DFT results

Ti2Ta2C3 (space group C2/m), (001) surface, 5.2 Å film / PBEsol+DMFT / largest long-lived d-shell local moment in the paramagnetic state: 0.158 Bohr magnetons / largest instantaneous d-shell magnetic moment: 1.538 Bohr magnetons / quasiparticle mass enhancement factor m*/mb: 1.110